Computed values

LAK run on Hf5ZrN6 in #187, -1% biaxial strain in the (0001) plane finished: computed electronic band gap = 0.0 eV
DFT (PBEsol) run on perovskite Ti3AlN, -0.75% biaxial strain in the (001) plane finished: computed electronic band gap = 0.0 eV